[PBEsol] Cu4SnSb (R-3m) (remark: doubtful: the cells may differ in a second way, such as a distortion that only some of them made, so their differences needn't come from the stated change): density of states within about 0.2 eV of the Fermi level = 0.354 states/eV per atom, Drude plasma energy (mean over directions) = 6.765 eV, resistivity times mean free path, ρλ (mean over directions) = 10.06 10⁻¹⁶ Ω m²
[evGW0@PBEsol] SrSn4Se2S3 (Immm), same cell size and shape as SrPb4Se2S3: calculated band gap = 0.55 eV
[HSE06] SrLaZn3In (P3m1): volume = 26.3 Å³ per atom
[PET-OMat-S (machine-learned potential)] HfWNb2C4 (Pmmm) (remark: without LO-TO splitting): top optical phonon = 622 cm⁻¹
[BLYP] AlVGe (P4/nmm): volume = 16.6 Å³ per atom
[PBEsol] GaAl5N6 (P31m): mean electron mass = 0.29 electron masses
[PBEsol] ZrNi3Si2 (P6/mmm): volume = 12.8 Å³ per atom
[r2SCAN+D3(BJ)] Ti3S3Se2Te (P3m1): density of states within about 0.2 eV of the Fermi level = 0.468 states/eV per atom
[SevenNet-0 (machine-learned potential)] TiNi2 (Fd-3m): bulk modulus = 170 GPa
[AM05] Hf3TaCN3 (Pm-3m): volume = 11.4 Å³ per atom
[HSE06] HfSe2 (Pnma) (remark: without LO-TO splitting): top optical phonon = 226 cm⁻¹
[r2SCAN] ScRbO2 (P63/mmc): lowest optical phonon at the zone centre (negative if imaginary) = -108.3 cm⁻¹, mean electronic relative permittivity = 3.648, long-wavelength refractive index (mean over directions) = 1.910
[PBEsol] In2Au4AsBi (I4/mmm): volume = 22.2 Å³ per atom
[PBEsol] Cs2SrI3Cl (Immm) (remark: without LO-TO splitting): top optical phonon = 246 cm⁻¹
[MACE-MPA-0 (machine-learned potential)] AgAuSrSnCl6 (R3): highest zone-centre vibration of the computed cell = 232.8 cm⁻¹
[PBEsol+DMFT] Fe4AlGe3 (Im-3m): largest lasting moment of a d shell in the paramagnet = 0.143 μB, largest instantaneous moment of a d shell = 1.634 μB, mass enhancement of the quasiparticles = 1.324
[HISS] Nb3Ru (Pm-3n): calculated band gap = 0.00 eV
[r2SCAN] SrP (P-6m2): calculated smallest direct gap = 1.486 eV
[r2SCAN] Ga2AlB2P5 (Cm) (remark: without LO-TO splitting): top optical phonon = 686 cm⁻¹
[LDA] Al2B3As3Sb2 (Imm2): energy of formation = 0.17 eV per atom
[PET-OMat-S (machine-learned potential)] InAl4N4As (R3m): volume = 13.7 Å³ per atom
[HSE06] LaHf2Al4 (I4/mmm): volume = 21.3 Å³ per atom
[vdW-DF-C09] TiNbMo (Imma) (remark: doubtful: it includes the strain energy of another functional's geometry): energy of formation = 0.11 eV per atom
[AM05] Ag5Si (Amm2): volume = 16.4 Å³ per atom
[PBEsol] Au3Cu5 (Cmmm), biaxial ε∥ = -2.4%, (001) plane: calculated band gap = 0.00 eV
[r2SCAN] K2CaCl4 (C2/m), +1% biaxial strain in the (010) plane: lowest optical phonon at the zone centre (negative if imaginary) = 71.88 cm⁻¹, mean electronic relative permittivity = 2.449, long-wavelength refractive index (mean over directions) = 1.565
[PET-OMat-S (machine-learned potential)] CdZn2Te3 (C2221): bulk modulus = 40 GPa
[PBEsol] MgLuCu2 (Fm-3m): energy of formation = -0.17 eV per atom
[HISS] In2ZrF6 (C2/m), under uniaxial strain of +1% in the [100] direction: calculated band gap = 3.62 eV
[HSE06] NbCuNi6 (Cmmm): longitudinal speed of sound in a polycrystal = 5.735 km/s, transverse speed of sound in a polycrystal = 2.840 km/s, elastic Debye temperature = 421.6 K
[optB88-vdW] ZrZn2Si (P4/mmm): energy of formation = -0.38 eV per atom
[PBEsol] SrCuGa (P4/nmm): energy of formation = -0.28 eV per atom